First-principles data

- alpha-GaN, B_Ga-Al_Ga complex, charge +1, spin 1/2, about Cs symmetry, nucleus: Ga with 4 N at 1.93 to 2.05 Å, 5.23 Å from the atom with the most spin, mean of 2 alike: r²SCAN on HSE06 geometries (remark: the isotropic part lacks core polarization; in a test radical the isotropic part was over 25% off the all-electron value) gallium-69 contact hyperfine constant -9.77 MHz, anisotropic part (A∥ − a_iso)/2 of the ⁶⁹Ga hyperfine interaction 1.07 MHz